HISS run on interstitial oxygen in amorphous indium gallium oxide (In:Ga = 1:5), site where the 0 charge state forms a peroxide anion, each O coordinated to two Ga, at 2.00 and 2.09 Å for one O and 1.87 and 1.99 Å for the other (remark: a learned potential made the glass; not checked against measurements, and a related check on crystals missed; one site in one model; includes a lasting rearrangement of the glass) finished: transition level below conduction band (0/-2) = 1.81 eV, transition level above valence band (0/-2) = 2.37 eV
HSE06-D3(BJ)//r2SCAN+rVV10 with a ωB97M-V cluster correction run on hydroxylated (101) face of α-cristobalite (SiO2) bearing 4.9 Q³ silanols per nm², etch step (*O)3SiF + HF(g) + H2O(g) → (*O)2SiF2 + *OH + H2O(g) (HF breaking the Si-O back bond, with H2O as the proton's relay; biaxially strained by +2%), lateral cell size: 1.70 nm² (remark: r2SCAN+rVV10 missed its lab check on barriers; a higher saddle may lie on the way; a lower path may exist) finished: activation barrier (from the adsorbed state) = 1.25 eV, transition-state energy (relative to the separated reactants) = 0.02 eV, reverse barrier (from the adsorbed products) = 0.60 eV
PBE0-D3(BJ)//ωB97X-D3(BJ) run on gas-phase dissociative electron attachment e⁻ + MnCp(CO)(PF3) → MnCp(PF3)⁻ + CO (remark: not checked against measurements; a ground state's spin is unsure) finished: thermochemical threshold energy at 0 K = 0.26 eV
r2SCAN+rVV10 run on MgSiO3 with an amorphous structure, one Ne atom, at one cell's bottleneck, in a ring of 3 Mg, 3 Si and 6 O atoms, centred 1.63 Å from the nearest atom of the undisturbed glass, closest contact Ne to O 2.33 Å (remark: not checked against measurements; a learned potential made the glass; bonds of the glass change) finished: barrier to permeation (highest point of the easiest path through the glass, relative to the free gas) = 1.63 eV, barrier to diffusion (highest point of the easiest path through the glass, relative to the lowest site) = 1.54 eV, zero-point correction to the barrier to permeation = 0.03 eV
HSE06 run on zinc-blende Si0.5Ge0.5 (F-43m, No. 216), vanadium substituting for Si, an ordered alloy, charge -1, spin 1, about Td symmetry, nucleus: Si with 4 Ge at 2.39 to 2.40 Å, 7.87 Å from the atom with the most spin, mean of 12 alike (remark: the isotropic part lacks core polarization) finished: principal ²⁹Si hyperfine value (smallest in size) = 1.00 MHz, principal ²⁹Si hyperfine value (middle in size) = 1.00 MHz, principal ²⁹Si hyperfine value (largest in size) = 1.55 MHz
r2SCAN on r2SCAN+rVV10 geometries run on OH-terminated m-ZrO2(-111) (4.5 bridging OH nm⁻²), intact adsorbed TaCl5, surface concentration Γ = 0.75 nm⁻² (remark: a bond of the surface opens) finished: shift of the vacuum level by the adsorbate (relative to the adsorbate-free surface) = 1.20 eV
binary-encounter-Bethe (BEB) theory on Hartree-Fock orbitals with an ωB97M-V threshold run on gaseous W(CO)4(PMe3), name: tetracarbonyl(trimethylphosphine)tungsten (remark: not checked against measurements) finished: electron-impact ionization rate coefficient (Maxwellian electrons, kT = 2 eV) = 1.9e-15 m³/s, electron-impact ionization rate coefficient (Maxwellian electrons, kT = 3 eV) = 9.4e-15 m³/s, electron-impact ionization rate coefficient (Maxwellian electrons, kT = 5 eV) = 4.4e-14 m³/s, electron-impact ionization rate coefficient (Maxwellian electrons, kT = 10 eV) = 2e-13 m³/s
r2SCAN run on fluorine substituting for oxygen in amorphous InGaZnO4 generated with a cooling rate of 3 K/ps, charge +1, as a fluoride ion, with F bonded to Ga at 1.92 Å, Zn at 2.08 Å, In at 2.27 Å (remark: a learned potential made the glass) finished: highest harmonic wavenumber of the defect's atoms, with the host held = 395 cm-1, Bader charge of that F = -0.79 e
LAK on r2SCAN geometries run on amorphous In-Ga mixed oxide with a molar In-to-Ga ratio of 2:1, In atom (bonded to 7 O at 2.10 to 2.52 Å), sample 4, generated by quenching, no defect introduced (remark: such values missed their lab check, which had only other elements; a learned potential made the glass) finished: quadrupole coupling C_Q of ¹¹⁵In = -239 MHz
PBE0-D3(BJ)/SMD//B3LYP-D4 run on the aqueous cleavage of the Si-O bond of Si(CH3)2(OH)-OSi(OH)3 (a cluster model of a low-k organosilicate) by HF2⁻ with NH4⁺, 3 further explicit waters, etchant at 1 mol/L, its parts already together, associative path (remark: this method missed its lab check) finished: Gibbs energy barrier at 25 °C (largest rise from the reactants or any minimum reached first) = 70.9 kJ/mol, log10 of the Eyring rate per bond in s⁻¹ (25 °C, 1 mol/L of preassociated etchant) = 0.4
r2SCAN+rVV10 run on hydroxylated monoclinic HfO2(-111), with 2.3 terminal OH and 2.3 bridging OH per nm², band of the Si-H stretch of SiH bonded to Hf and two O (one mode per cell) at the reacting site after the step O-H* + SiH3(NSi2H6) → O-SiH3* + disilazane, 1.3 nm² cell (remark: such values missed their lab check in r2SCAN+rVV10; the product may have lower forms) finished: harmonic wavenumber = 2196 cm-1, anharmonic wavenumber (Morse estimate) = 2115 cm-1, harmonic wavenumber with D in place of H = 1582 cm-1
RPBE//r2SCAN+rVV10 run on pristine wurtzite ZnO(10-10), reaction Si2Cl6 → SiCl3* + SiCl3* (dissociative adsorption; SiCl3 = trichlorosilyl), 1.34 nm² simulation cell (remark: r2SCAN+rVV10 missed its lab check on barriers) finished: activation barrier (from the adsorbed state) = 0.31 eV, transition-state energy (relative to the separated reactants) = 0.88 eV, reverse barrier = 1.77 eV, overall barrier (largest rise from any state to a later one) = 0.88 eV
HSE06 on r2SCAN geometries run on amorphous In-Zn mixed oxide with a molar In-to-Zn ratio of 1:2, Zn atom (bonded to 3 O; to 4 O without the defect; 3.21 Å from the defect) at interstitial H (charge -1; as a hydroxyl; nearest metals Zn at 2.4 Å, Zn at 2.5 Å, In at 2.9 Å, Zn at 3.0 Å and In at 3.1 Å) (remark: such values missed their lab check; a learned potential made the glass; it may ionize in a larger cell; metals trap two of the electrons, and in HSE06 such forms are almost never as stable as charge +1; includes a lasting rearrangement of the glass) finished: quadrupole coupling C_Q of ⁶⁷Zn = 50.1 MHz
r2SCAN on HSE06 geometries run on zinc-blende gallium monoarsenide (F-43m, No. 216), point defect Ta_Ga, charge 0, spin 1, about Td symmetry, nucleus: As with 3 Ga at 2.46 Å and 1 Ta at 2.52 Å, 2.52 Å from the atom with the most spin, mean of 4 alike (remark: the isotropic part lacks core polarization; in a test radical the isotropic part was over 25% off the all-electron value) finished: isotropic ⁷⁵As hyperfine coupling a = -36.4 MHz, axial ⁷⁵As hyperfine coupling b (A∥ = a + 2b) = -2.41 MHz
harmonic transition-state theory on RPBE//rev-vdW-DF2 run on reaction Ru(acac)2(CO)2* → Ru(acac)(CO)2* + acac* on Ru(10-15) precovered with 5.9 Al per nm², 1.69 nm² cell, acac: acetylacetonate (remark: the barrier may be too high, as the path starts above the reactants' lowest state; an earlier saddle may be higher; may be too fast, as any rise to the separated fragments isn't counted) finished: log10 of the forward rate constant in s⁻¹ (200 °C) = 5.9, log10 of the forward rate constant in s⁻¹ (300 °C) = 7.0, log10 of the forward rate constant in s⁻¹ (400 °C) = 7.8, log10 of the reaction probability per collision from the gas (300 °C) = -0.3
PBEsol on r2SCAN geometries run on molybdenum hemicarbide (Mo2C) (Pbcn, No. 60), interstitial Ag (Ag_i) diffusion, axes a < c < b (remark: not checked against measurements) finished: migration barrier (along [001]) = 0.78 eV, migration barrier (in all three dimensions) = 2.06 eV, solution energy at the highest saddle (against bulk Ag) = 7.62 eV
r2SCAN+rVV10 run on a free-standing (001) film of 6 cation layers cut from polar orthorhombic (Pca21) Hf0.5Zr0.5O2, polar axis c, Hf and Zr in alternate planes, 1×2 cell, with 2 × (OH⁻ added on the positive face and H⁺ added on the negative face), doped with 1 Zn for Hf and 1 O vacancy per 53 Å² cell, dopants in the outermost cation layer at the polarization's positive face (remark: not checked against measurements; the doped film is only metastable) finished: mean effective coordination number of Zn = 3.8, mean bond length of Zn = 1.966 Å, mean Bader charge of Zn = 1.26 e, shortest distance from Zn to O vacancy = 2.29 Å, mean change in the bond vectors far from the dopants = 0.01 Å
PBEsol on HSE06 geometries run on 4H-SiC (P63mc), S on C's site next to a vacancy of Si, 4H polytype, charge -1, spin 1/2, on the hexagonal site of C and the quasi-cubic site of Si, about C1 symmetry, nucleus: C with 3 Si at 1.84 to 1.85 Å, with the most spin finished: isotropic ¹³C hyperfine coupling a = 73.5 MHz, axial ¹³C hyperfine coupling b (A∥ = a + 2b) = 49.2 MHz, net spin on the atom (in its Voronoi cell) = 0.565 electrons
r2SCAN with HSE06 band edges run on zinc-blende ZnS, point defect Pd_Zn (remark: less sure for a partly filled d or f shell; the host's gap may be too narrow) finished: transition level above valence band (+1/0) = 0.71 eV, transition level below conduction band (+1/0) = 2.67 eV, transition level above valence band (0/-1) = 1.81 eV, transition level below conduction band (0/-1) = 1.57 eV, transition level above valence band (-1/-2) = 2.98 eV, transition level below conduction band (-1/-2) = 0.40 eV
PBE0-D3(BJ)/SMD//B3LYP-D4 run on Si-N bond breaking in silicon nitride (modeled by the cluster Si(NHSiH3)(NH2)2-NHSiH3) by an aqueous F⁻/NH4⁺ etchant, with 3 extra water molecules treated explicitly, 1 mol L⁻¹ preassembled etchant, via an associative pathway (remark: this method missed its lab check) finished: Gibbs energy of the reactant complex relative to the separated reactants (25 °C) = 13.2 kJ/mol, Gibbs energy of the first transition state relative to the separated reactants (Si-F forms, 25 °C) = 48.0 kJ/mol, Gibbs energy of the first intermediate relative to the separated reactants (adduct, 25 °C) = 37.1 kJ/mol, Gibbs energy of the second transition state relative to the separated reactants (H transfer, 25 °C) = 37.9 kJ/mol, Gibbs energy of the second intermediate relative to the separated reactants (adduct, 25 °C) = 24.9 kJ/mol, Gibbs energy of the third transition state relative to the separated reactants (Si-N breaks, 25 °C) = 36.5 kJ/mol
RPBE//rev-vdW-DF2 run on AlH2(CH2CHCH2)(ads) → AlH(CH2CHCH2)(ads) + H(ads) on Al-terminated NiAl(100) (remark: this method puts whole depositions too far uphill) finished: reaction energy (each species adsorbed separately) = 0.01 eV
r2SCAN run on amorphous Ga-Zn mixed oxide with a molar Ga-to-Zn ratio of 2:1, Zn atom (bonded to 4 O; 3.42 Å from the defect) at an O vacancy (charge 0; the missing O was bonded to 3 Ga; nearest metals Ga at 1.6 Å, Ga at 1.7 Å, Zn at 3.4 Å, Zn at 3.4 Å and Ga at 3.5 Å) (remark: not checked against measurements; a learned potential made the glass; includes a lasting rearrangement of the glass; with the core hole its sign may differ) finished: initial-state Zn 1s binding-energy shift (relative to its element's mean in the defect-free film) = -0.15 eV, initial-state Zn 1s binding-energy shift (relative to the same atom without the defect) = 0.09 eV
r2SCAN-D4/SMD//B3LYP-D4 with 12 explicit outer waters run on reaction of [CrO2(OH)2] with C2H4O2 in water to give [CrO3(C2H4O2)] and H2O, ligand, in any protonation state: acetate (remark: not checked against measurements, and ωB97M-V/SMD's mean absolute error on binding constants is 2.5 log units; a species often fell apart among outer waters; a species may have a lower form) finished: log10 of the equilibrium constant at 25 °C = -10.0
PBEsol + non-self-consistent spin-orbit coupling on rescaled r2SCAN geometries run on W2N (I41/amd), free-standing 0.64 nm thick (100) film, 3 atomic layers, 300 K, current along [001] (remark: not checked against measurements) finished: ballistic conductance per width = 4.02 G₀/nm, ballistic conductance per cross-sectional area = 0.486 ×10¹⁵ S/m², ratio to the bulk's ballistic conductance per area = 0.687, ratio to the bulk's conductivity (at the same constant relaxation time) = 0.377